Task: estimate the optB88-vdW//rev-vdW-DF2 result for CH2 adsorbed on Mo(110) precovered with 1.1 PhMe per nm² (1.75 nm² cell) (remark: the same calculation in rev-vdW-DF2 missed its lab check on clean surfaces).
Answer: formation energy (against CH4(g) and H2(g)) 0.28 eV

Q: What does BEEF-vdW on rev-vdW-DF2 geometries give for an ordered monolayer of the amine C6H7N (R-NH2 → RNH2*, R = phenyl) on uncoated ZrN(100) substrate (3.82 molecules/nm², 2 per cell) (remark: not checked against measurements)?
A: The reaction energy per molecule (from the uncoated surface and the gas, negative if favourable) is -0.75 eV and the work function of the uncoated surface is 2.71 eV.

Task: estimate the HSE06 hybrid DFT result for silicon-site calcium (CaSi) in 4H-SiC (4H polytype, charge +1, spin 3/2, on the quasi-cubic site of Si, about Cs symmetry, nucleus: Ca with 5 C at 2.24 to 2.98 Å, part of the defect, 2.25 Å from the atom with the most spin) (remark: a state with opposed spins is lower; the ground state is unsure; the isotropic part lacks core polarization).
Answer: isotropic ⁴³Ca hyperfine coupling a 5.66 MHz and axial ⁴³Ca hyperfine coupling b (A∥ = a + 2b) 0.54 MHz

Task: estimate the r²SCAN+rVV10 result for a single aluminum adatom at a close-packed step of Ag(100).
Answer: energy at the step's foot relative to the terrace -0.328 eV

Q: What does r²SCAN+rVV10 on rev-vdW-DF2 geometries give for an ordered monolayer of the alcohol C10H5F17O (R-OH → RO* + H*, R = 1H,1H,2H,2H-perfluorodecyl, H* on a surface anion) on pristine anatase TiO2(101) (2.07 molecules/nm², 2 per cell) (remark: not checked against measurements)?
A: The reaction energy per molecule (from the uncoated surface and the gas, negative if favourable) is -1.84 eV.

Q: What does LAK on r²SCAN geometries give for an O atom (bonded to 3 Ga; 2.95 Å from the defect) at interstitial H (charge -1; as a hydroxyl; nearest metals Ga at 2.3 Å, Ga at 2.5 Å, Ga at 2.5 Å, Ga at 2.6 Å and In at 3.0 Å) in amorphous InGaO_x (In/Ga = 1/2) (remark: such values missed their lab check; a learned potential made the glass; metals trap two of the electrons, and in HSE06 such forms are almost never as stable as charge +1; includes a lasting rearrangement of the glass)?
A: The quadrupole coupling C_Q of ¹⁷O is 3.32 MHz.

Q: What does PBE0-D3(BJ)/SMD//B3LYP-D4 give for the aqueous cleavage of the Si-O bond of Si(OH)3-OTi(OH)3 (a cluster model of a silicate of Ti) by water (helped by H3PO4) (3 further explicit waters, etchant at 1 mol/L, associative path) (remark: this method missed its lab check; includes the metal's uptake of water; the metal may hold too few waters; forms with a further bridge, which can be much lower, were left out)?
A: The Gibbs energy of the reactant complex relative to the separated reactants (25 °C) is -20.2 kJ/mol, the Gibbs energy of the first transition state relative to the separated reactants (Si-O forms and 2 H transfers, 25 °C) is 54.2 kJ/mol, the Gibbs energy of the intermediate relative to the separated reactants (adduct, 25 °C) is 50.0 kJ/mol, the Gibbs energy of the second transition state relative to the separated reactants (Si-O breaks, 25 °C) is 67.1 kJ/mol and the Gibbs energy of the product complex relative to the separated reactants (25 °C) is 9.6 kJ/mol.

Task: estimate the r²SCAN ΔSCF result for a Ga atom (neighbours O at 1.89, 1.91, 1.94 and 2.01 Å; H at 1.64 Å; nearest metal Zn at 2.91 Å; 1.64 Å from the defect) at an O vacancy holding one H (charge -1; as H on metal; the missing O was bonded to 3 Ga; nearest metals Ga at 1.5 Å, Ga at 2.0 Å, Zn at 2.7 Å, Ga at 2.8 Å and Zn at 3.4 Å) in amorphous GaZnO_x (Ga/Zn = 2/1) (remark: not checked against measurements; a learned potential made the glass; metals trap two of the electrons; without the cell's charged background, about 0.2 eV higher per unit of positive charge).
Answer: core-level Ga 2p binding-energy shift (relative to its element's mean in the defect-free film) -0.31 eV

Task: estimate the rev-vdW-DF2 result for an ordered monolayer of the phosphonic acid C8H19O3P (R-PO(OH)2 → RPO3H* + ½ H2, R = octyl) on clean Ti(0001) (3.85 molecules/nm², 2 per cell) (remark: this kind of calculation missed its lab check; r2SCAN+rVV10's magnetism here may be an artefact; a packing with broken molecules is lower, so the layer may not last; without spin, though the layer may be magnetic).
Answer: monolayer thickness (from the uncoated surface's top atom to the molecules', not counting H) 10.3 Å

Task: estimate the PBEsol on HSE06 geometries result for the complex formed by oxygen-site fluorine and hafnium-site silicon (FO–SiHf) in monoclinic HfO2 (space group P21/c, No. 14) (charge 0, spin 1/2, on the O site with 3 Hf at a mean 2.08 Å, about C1 symmetry, nucleus: O with 3 Hf at 2.09 to 2.16 Å, 2.49 Å from the atom with the most spin) (remark: the sign means little, as η is near 1).
Answer: quadrupole coupling eQVzz/h of ¹⁷O 0.31 MHz

Q: What does ωB97M-V/C-PCM//B3LYP-D4 give for SiGe etching by aqueous HF2⁻ plus NH4⁺ (cluster SiH3-GeH3, Si-Ge bond broken) (with 3 extra water molecules treated explicitly, 1 mol L⁻¹ preassembled etchant, via an associative pathway) (remark: this method missed its lab check; rough, as its top isn't a saddle; ωB97M-V's barriers for Ge and SiGe are far above those from measured etch rates)?
A: The Gibbs energy barrier at 25 °C (largest rise from the reactants or any minimum reached first) is 83.7 kJ/mol and the log10 of the Eyring rate per bond in s⁻¹ (25 °C, 1 mol/L of preassociated etchant) is -1.9.

Task: estimate the HSE06 hybrid DFT result for an In atom (bonded to 4 O at 2.07 to 2.25 Å and 1 N at 2.09 Å; bonded to the added N; 1.6 Å into the amorphous InGaZnO4 from the interface) at an O vacancy with 2 N in place of 2 O beside it (charge 0; 1.3 Å into the amorphous InGaZnO4 from the interface) in a stack of a-SiO2-coated a-InGaZnO4 (model structure 2) (remark: one small model of the interface; includes a wider rearrangement of the stack; atoms move off their sites).
Answer: intrinsic-atomic-orbital (IAO) charge of In (ground state) 1.16 e

Task: estimate the optB88-vdW on rev-vdW-DF2 geometries result for an ordered monolayer of the thiol C12H10S (R-SH → RS* + H*, R = biphenyl-4-yl, H* on a surface anion) on uncoated GaN(10-10) substrate (remark: this kind of calculation missed its lab check).
Answer: packing density with the lowest energy per molecule (out of 2.43, 3.04 and 4.06) 2.43 molecules/nm²

Q: What does optB88-vdW on rev-vdW-DF2 geometries give for an ordered monolayer of the sulfonic acid C18H38O3S (R-SO3H → RSO3* + ½ H2, R = octadecyl) on uncoated NiAl(110) substrate (remark: this kind of calculation missed its lab check)?
A: The packing density with the lowest energy per molecule (out of 3.46 and 4.33) is 4.33 molecules/nm².

Task: estimate the LDA on r²SCAN+rVV10 geometries result for the 180° domain wall on (100) in polar orthorhombic (Pca21) Hf0.5Zr0.5O2 (with the tetragonal pattern kept and the polar layers shifted by half a cell, cations ordered in planes that alternate along a) (remark: not checked against measurements; the functionals may have ended in unlike forms of the wall).
Answer: wall energy 473.6 mJ/m²

Q: What does r2SCAN meta-GGA give for an O atom (bonded to 3 In and 1 Ga; to 2 In and 1 Ga without the defect; 3.56 Å from the defect) at an O vacancy holding one H (charge -1; as H on metal; the missing O was bonded to 1 In, 1 Ga and 2 Zn; nearest metals Ga at 1.7 Å, Zn at 1.9 Å, In at 2.1 Å, Zn at 2.2 Å and Zn at 3.4 Å) in melt-quenched amorphous InGaZnO4 (quench rate 270 K/ps) (remark: such values missed their lab check; a learned potential made the glass; metals trap two of the electrons, and in HSE06 such forms are almost never as stable as charge +1)?
A: The quadrupole coupling C_Q of ¹⁷O is 3.20 MHz and the field-gradient asymmetry η is 0.37.

Q: What does r²SCAN+rVV10 give for an O vacancy near the interface of SiO2 on a Si0.5Ge0.5(001) layer strained to the Si lattice (5.7 Å into the amorphous SiO2 from interface 1, total charge 0, reaction: Si-Si + a free H atom → Si• + H-Si, or a bridge of H) (remark: one path at one site in one model; the start is hardly a minimum; not checked against measurements)?
A: The energy of the initial state relative to the neutral site alone and a free H atom is -0.16 eV.

Task: estimate the optB88-vdW//rev-vdW-DF2 result for CH3CH(CH3)NC(CH2)NCH(CH2)CH2* → CH3C(CH3)NC(CH2)NCH(CH2)CH2* + H* on the Ni/Si-terminated NiSi(010) surface (lattice parameters b < a < c) (remark: not checked against measurements).
Answer: reaction energy (each species adsorbed separately) 0.28 eV

Task: estimate the r²SCAN on r²SCAN+rVV10 geometries result for the adsorbed product of the step N-H* + ZnEt2 → N-ZnEt* + C2H6 on NH2/H-terminated AlN(10-10) (one NH2 on each top-layer Al, one H on each top-layer N) (coverage 1.08 × 10¹⁴ cm⁻²) (remark: the product may have lower forms).
Answer: shift of the vacuum level by the adsorbate (relative to the adsorbate-free surface) 0.13 eV

Q: What does rev-vdW-DF2 give for an ordered monolayer of the carboxylic acid C13H10O2 (R-COOH → RCOO* + ½ H2, R = biphenyl-4-yl) on clean Ni(111) (remark: this kind of calculation missed its lab check)?
A: The packing density with the lowest energy per molecule (out of 3.21, 3.85 and 4.81) is 4.81 molecules/nm².

Q: What does r2SCAN meta-GGA give for 30° Shockley partial dislocation with an Ga interstitial in cubic Si (space group Fd-3m, No. 227) (Burgers vector 1/6⟨112⟩, line along ⟨110⟩, glide plane (111), core structure: glide set, with its core atoms paired along the line, one defect per 15.4 Å of line) (remark: this method missed its lab check)?
A: The binding energy to the dislocation (positive if they attract, charge +1) is 1.44 eV.

Task: estimate the HSE06 hybrid DFT result for Fe on Zr's site in PbZrO3 (space group Pbam) (remark: less sure for a partly filled d or f shell; a charge may not be stable; the host's gap is unsure; this method missed its lab check).
Answer: transition level above valence band (+3/-1) 0.27 eV, transition level below conduction band (+3/-1) 3.66 eV, transition level above valence band (-2/-4) 3.78 eV and transition level below conduction band (-2/-4) 0.14 eV

Task: estimate the rev-vdW-DF2 result for HI adsorbed on Ir(111) precovered with 3.1 acac per nm² (1.61 nm² cell, acac: acetylacetonate) (remark: the layer has a lower arrangement that the search missed; the search may have missed a lower arrangement of the layer).
Answer: net Bader charge on the adsorbate 0.01 e, work function change on adsorption 0.00 eV and highest harmonic wavenumber of the adsorbate 2201 cm-1

Q: What does ωB97M-V//ωB97X-D3(BJ) give for the protolytic elimination of HCl from WOClI3 + HI to form WOI4 in the gas phase (remark: this method missed its lab check on activation energies)?
A: The activation enthalpy at 298 K (from separated reactants, singlet path) is 47.0 kJ/mol.